DFT (PBE) run on Ca3Rh4Sn13 in Pm-3n, Pb substituting for Sn (12-fold site), 1 in 26 (remark: doubtful: it includes the strain energy of another functional's geometry) finished: energy of substitution = 0.05 eV
SevenNet-0 (machine-learned potential) run on cubic hafnium orthosilicate in F4̄3m, Al substituting for Hf, 1 in 4 finished: energy of substitution = 3.24 eV
DFT (PBEsol) run on SnSi3 in P-3m1, P substituting for Si (next to 4 Si), 1 in 24 finished: energy of substitution = 0.19 eV
PET-MAD-S 1.6 (machine-learned potential) run on In3GaAs4 in R3m, P substituting for As (site 4 of 4), 1 in 16 finished: energy of substitution = -0.05 eV
DFT (PBE) run on tetragonal calcium tungsten oxide in I4₁/a, Mo substituting for W, 1 in 4 (remark: doubtful) finished: energy of substitution = 0.45 eV
DFT (PBE) run on monoclinic In₃Ga₄AlP₈ (indium gallium aluminum phosphide) in Pm, Ru substituting for Ga (site 2 of 4), 1 in 8 (remark: doubtful) finished: energy of substitution = 1.50 eV
WC run on cubic gallium(III) phosphide, S substituting for P, 1 in 16 (remark: doubtful: it includes the strain energy of another functional's geometry) finished: energy of substitution = 0.58 eV
DFT (PBEsol) run on C15 ZrV₂ in Fd3̄m, Sc substituting for Zr, 1 in 8 finished: energy of substitution = 0.72 eV